Simulation summary

La2YGa (P4/mmm, no. 123) by PBEsol (remark: without LO-TO splitting) → maximum zone-center phonon frequency (no LO-TO splitting) 163 cm⁻¹
PbSnSSe (R-3m, no. 166) by PET-MAD-S 1.6 (machine-learned potential) (remark: without LO-TO splitting) → maximum zone-center phonon frequency (no LO-TO splitting) 219 cm⁻¹
CuGaC4N4 (P-43m, no. 215), ε_[111] = +0.75%, uniaxial by r2SCAN (remark: without LO-TO splitting) → maximum zone-center phonon frequency (no LO-TO splitting) 2284 cm⁻¹
HfNi3 (Pm-3m, no. 221) by HISS (remark: without LO-TO splitting) → maximum zone-center phonon frequency (no LO-TO splitting) 248 cm⁻¹
Pd2Tl3 (P-3m1, no. 164) by PBEsol (remark: without LO-TO splitting) → maximum zone-center phonon frequency (no LO-TO splitting) 151 cm⁻¹
Sc4CS3 (I4/mmm, no. 139) by PET-OMAD-S (machine-learned potential) (remark: without LO-TO splitting) → maximum zone-center phonon frequency (no LO-TO splitting) 524 cm⁻¹
ScFe (Pm-3m, no. 221) by HSE06 (remark: without LO-TO splitting) → maximum zone-center phonon frequency (no LO-TO splitting) 191 cm⁻¹
Sn3TeSe5 (R3, no. 146), +1.5% biaxial strain in (0001), no Poisson relaxation by rVV10 (remark: without LO-TO splitting) → maximum zone-center phonon frequency (no LO-TO splitting) 202 cm⁻¹
SrMg2O3 (Immm, no. 71) by r2SCAN (remark: without LO-TO splitting) → maximum zone-center phonon frequency (no LO-TO splitting) 568 cm⁻¹
ScZrN (P-6m2, no. 187) by HSEsol (remark: without LO-TO splitting) → maximum zone-center phonon frequency (no LO-TO splitting) 582 cm⁻¹
Ir2CoAl4 (R-3m) by PBEsol (remark: without LO-TO splitting) → maximum zone-center phonon frequency (no LO-TO splitting) 368 cm⁻¹
Hf4ZrS9Te (P3m1), +3% uniaxial strain along [11-20] by rVV10 (remark: without LO-TO splitting) → maximum zone-center phonon frequency (no LO-TO splitting) 321 cm⁻¹
HgPt3Al8 (Pm-3m, no. 221) by HSE06 (remark: without LO-TO splitting) → maximum zone-center phonon frequency (no LO-TO splitting) 330 cm⁻¹
Al2Ga2PAs3 (Pmm2, no. 25) by HSE06 (remark: without LO-TO splitting) → maximum zone-center phonon frequency (no LO-TO splitting) 426 cm⁻¹
AgCd2GaSe4 (I-4, no. 82) by r2SCAN (remark: without LO-TO splitting) → maximum zone-center phonon frequency (no LO-TO splitting) 238 cm⁻¹
YScC (P2/m), +0.8% uniaxial strain along [010] by PBEsol (remark: without LO-TO splitting) → maximum zone-center phonon frequency (no LO-TO splitting) 535 cm⁻¹
Cu2HfP2 (P-3m1, no. 164), under 8 GPa by PBEsol (remark: without LO-TO splitting) → maximum zone-center phonon frequency (no LO-TO splitting) 384 cm⁻¹
Nb4Co3Ir (I4/mmm), -3% uniaxial strain along [110] by HSE06 (remark: without LO-TO splitting) → maximum zone-center phonon frequency (no LO-TO splitting) 279 cm⁻¹
Sr2PtAl (R3m, no. 160) by optB88-vdW (remark: without LO-TO splitting) → maximum zone-center phonon frequency (no LO-TO splitting) 296 cm⁻¹
Na2BeGeSe3S (P1, no. 1) by r2SCAN (remark: without LO-TO splitting) → maximum zone-center phonon frequency (no LO-TO splitting) 521 cm⁻¹
KAgO2 (C2/c, no. 15), biaxially strained by +1% in the (001) plane by r2SCAN+D4 (remark: without LO-TO splitting) → maximum zone-center phonon frequency (no LO-TO splitting) 598 cm⁻¹
YAuAgMg (F-43m, no. 216) by WC (remark: without LO-TO splitting) → maximum zone-center phonon frequency (no LO-TO splitting) 244 cm⁻¹
Ba2LaSbO6 (C2/m, no. 12) by PBEsol (remark: without LO-TO splitting) → maximum zone-center phonon frequency (no LO-TO splitting) 699 cm⁻¹
W2GaC (P63/mmc), at 6 GPa by r2SCAN (remark: without LO-TO splitting) → maximum zone-center phonon frequency (no LO-TO splitting) 653 cm⁻¹
IrSiTe (P21/c, no. 14) by r2SCAN (remark: without LO-TO splitting) → maximum zone-center phonon frequency (no LO-TO splitting) 476 cm⁻¹
Sr2CuInO3S (P4/nmm, no. 129), +1.6% biaxial strain in (001), no Poisson relaxation by SevenNet-0 (machine-learned potential) (remark: without LO-TO splitting) → maximum zone-center phonon frequency (no LO-TO splitting) 561 cm⁻¹
Pb3MgZnTe5 (R3m, no. 160) by PBEsol (remark: without LO-TO splitting) → maximum zone-center phonon frequency (no LO-TO splitting) 209 cm⁻¹
Sb3Se2 (R-3m, no. 166), biaxially strained by -3.6% in the (0001) plane by LDA (remark: without LO-TO splitting) → maximum zone-center phonon frequency (no LO-TO splitting) 190 cm⁻¹
ZnGePAs (R3m, no. 160), under 4 GPa by LDA (remark: without LO-TO splitting) → maximum zone-center phonon frequency (no LO-TO splitting) 394 cm⁻¹
Sn2O3 (R-3, no. 148), biaxially strained by -1.2% in the (0001) plane by rVV10 (remark: without LO-TO splitting) → maximum zone-center phonon frequency (no LO-TO splitting) 600 cm⁻¹
Sr2SnO3F2 (P4/nmm, no. 129) by r2SCAN (remark: without LO-TO splitting) → maximum zone-center phonon frequency (no LO-TO splitting) 708 cm⁻¹
4H hexagonal Ag, ε_[11-20] = -2.4%, uniaxial by GFN1-xTB (tight binding) (remark: without LO-TO splitting) → maximum zone-center phonon frequency (no LO-TO splitting) 162 cm⁻¹